HSE06 predicts that Se on Si's site next to a vacancy of Si in diamond cubic Si (Fd-3m) (charge +1, spin 1/2, about Cs symmetry, nucleus: Si with 4 Si at 2.35 to 2.36 Å, 3.83 Å from the atom with the most spin, mean of 2 alike) has a net spin on the atom (in its Voronoi cell) of 0.037 electrons, a net s spin on the atom (in its PAW sphere) of 0.003 electrons, a net p spin on the atom (in its PAW sphere) of 0.014 electrons and a net d spin on the atom (in its PAW sphere) of 0.001 electrons.